DFT results

[r2SCAN + Kubo-Greenwood on PBEsol geometries] MoSi2 (I4/mmm), randomly placed Mo vacancies, 12.2 per 100 lattice sites, or 37% of the Mo sites, atoms at rest, averaged over directions (remark: not checked against measurements; the true value may be far higher, owing to localization; the host has few or slow carriers, so it may be off severalfold; many defects may have changed form on relaxing): residual resistivity ρ_0 = 458 μΩ·cm, ρ_res/c (c = defect concentration) = 38 μΩ cm per % of sites
[DD-RSH-CAM] bixbyite Y2O3, Pt(Y), Wyckoff position 24d, coordinated by 6 O at an average distance of 2.28 Å (remark: the carriers may be the host's own; a charge may not be stable; a further charge may be stable): max. stable charge state q = 3 e
[PBEsol on r2SCAN geometries] Cu3Pd (Pm-3m, no. 221), glide on (111) with slip vector 1/2[1-10], d = 2.12 Å between the atomic planes on either side of the cut (remark: not checked against measurements): unstable stacking fault energy γ_usf with relaxation only normal to the slip plane = 608 mJ/m², generalized stacking fault energy (GSFE) at the end of the slip path, relaxed only normal to the fault plane = 41.8 mJ/m²
[r2SCAN+rVV10] free-standing HfO2 slab (parent phase: tetragonal P42/nmc, orientation: (112), cation layers: 8), indices referred to a 3.6 × 3.6 × 5.2 Å cell, 1 × (2 N substituting for 3 O) per 36 Å² surface cell on each side (remark: not checked against measurements; the film left that phase as it relaxed, and what it became depends on the search): relative change in interlayer spacing from the bulk value for cation layers 7 and 8 (layer 1 at the face with the higher vacuum level) = -18.2 %